formula, symmetry, case, method, remark, result
B2NP, P-4m2, +2.4% biaxial strain in the (110) plane, HSE06, -, calculated lowest direct bandgap 2.223 eV
ZrRhNiGa, F-43m, -, r2SCAN, -, "near-Fermi-level density of states (DOS, window half-width ≈ 0.2 eV) 0.720 states/eV per atom; average band velocity magnitude at EF 3.673 10⁵ m/s"
lanthanum nickel oxide La2NiO2, "I4/mmm, No. 139", in the unit cell of La2NiN2, PBEsol, -, lowest zone-center optical phonon frequency (negative if imaginary) 96.45 cm-1
ilmenite lithium metaniobate, -, (11-20) in-plane biaxial strain of +1%, r2SCAN, -, strain-induced change in total energy 1.066 meV/atom; mean in-plane normal stress in the tension-positive convention 1.508 GPa
Cd5OSe4, "I-4m2, No. 119", -, r2SCAN+D3(BJ), -, calculated lowest direct bandgap 0.854 eV
hafnium zirconium copper nitride Hf2ZrCuN, "P4/mmm, No. 123", -, LDA, -, cell volume per atom 16 Å^3/atom
intermetallic Ru2PdAl3, "Cmmm, No. 65", -, PBEsol, -, B0 205 GPa
intermetallic Sc2Ru3Sn, "Cmmm, No. 65", -, HSE12s, -, cell volume per atom 16 Å^3/atom
Al2Zn3S5Se, "R3, No. 146", (0001) in-plane biaxial strain of -0.5%, PBEsol, -, low-frequency dielectric constant 9
Ag2Si, Immm, -, PET-OMAD-S (machine-learned potential), -, lowest zone-center optical phonon frequency (negative if imaginary) 71.61 cm-1
Al3GaN3As, "P3m1, No. 156", -, PET-OMAD-S (machine-learned potential), without LO-TO splitting, ω_max(Γ) 699 cm-1
ordered Cs0.5K0.5CaAs, "P4mm, No. 99", -, SCAN, -, direction-averaged hole mass mh (harmonic mean) 0.867 m_0